First-principles data

rev-vdW-DF2 run on hydroxylated (101) face of α-cristobalite SiO2 with 4.9 OH nm⁻² present as single silanols, band of the Si-O stretch of OH bonded to Si (the higher in wavenumber of 2 such; one mode per cell) at the reacting site after the step O-SiMe3* + SiH(NMe2)3 → O-SiH(NMe2)2* + SiMe3(NMe2) (earlier: SiMe3(NMe2) binds at O-H and loses NMe2 as HNMe2), 1.6 nm² cell (remark: the product may have lower forms) finished: mean length of the bonds involved in the stretch = 1.624 Å
PBEsol run on NH2/NH-terminated β-Si3N4(0001) (6.0 NH2 nm⁻², 6.0 NH nm⁻²), band of the Mo-N stretch of N bonded to Mo and Si (mixed with the Si-N stretch of N bonded to Mo and Si; twist of NH2 bonded to two Si; one mode per cell) at the reacting site after the step N-H* + MoF6 → N-MoF5* + HF, 1.5 nm² cell (remark: other bonds also changed, which the equation doesn't show; the product may have lower forms) finished: mean length of the bonds involved in the stretch = 1.784 Å